Simulation summary

Task: estimate the GFN1-xTB (tight binding) result for GeSi2N4 (Cc) (uniaxial strain ∥ [010]: +1%) (remark: doubtful).
Answer: direction-averaged hole mass mh (harmonic mean) 2.789 m_0

Q: What does GGA-PBE give for Ge3Si13 (Pm)?
A: The min. Ge–1NN distance is 2.404 Å and the maximum first-shell bond length around germanium is 2.433 Å.

Task: estimate the GGA-PBE result for Cu2OSe (P-4m2) (+1.6% biaxial strain in the (001) plane).
Answer: a-axis lattice constant 3.304 Å, c-axis lattice parameter 5.810 Å, density ρ 5.812 g cm⁻³, average nearest-neighbor distance 2.113 Å, min. Cu–1NN distance 2.014 Å and maximum first-shell bond length around copper 2.014 Å

Task: estimate the GGA-PBEsol result for Ti2LaNaO6 (I-42m) (biaxially strained by -1.2% in the (001) plane) (remark: without LO-TO splitting).
Answer: highest Γ-point phonon frequency 829 cm^-1

Task: estimate the GGA-PBEsol result for Ti3GeO8 (Cmmm).
Answer: theoretical lowest direct bandgap 1.419 eV

Q: What does LDA give for Ag2InGaTe4 (Aem2)?
A: The volume is 30.6 Å³ per atom.

Q: What does GGA-PBE give for Co6NbTa (P-6m2) (uniaxial strain ∥ [11-20]: +1.5%)?
A: The volume is 12.0 Å³ per atom.

Q: What does PET-OMat-S (machine-learned potential) give for NbSi5C6 (P3m1)?
A: The VRH shear modulus G is 113.2 GPa, the Hill-averaged Young's modulus is 285.4 GPa, the elastic stiffness constant C11 is 408.6 GPa, the elastic stiffness constant C12 is 97.12 GPa, the elastic stiffness constant C13 is 82.13 GPa and the elastic stiffness constant C33 is 452.7 GPa.

Q: What does GGA-PBEsol give for BAlN2 (P-4m2)?
A: The E − E(Cm) is 4.97 meV/atom.

Task: estimate the GGA-PBE result for α-GeTe (R3m) (-1.6% biaxial strain in the (0001) plane).
Answer: theoretical lowest direct bandgap 0.759 eV

Task: estimate the MACE-MPA-0 (machine-learned potential) result for HfZrMoN3 (P3m1) (-1.2% biaxial strain in the (0001) plane).
Answer: E_strain 4.621 meV/atom and mean in-plane stress σ∥ (positive = tensile) -5.458 GPa

Task: estimate the GGA-PBEsol result for VGaY2O7 (Cm) (uniaxial strain ∥ [010]: -2.25%) (remark: doubtful).
Answer: direction-averaged hole mass mh (harmonic mean) 4.259 m_0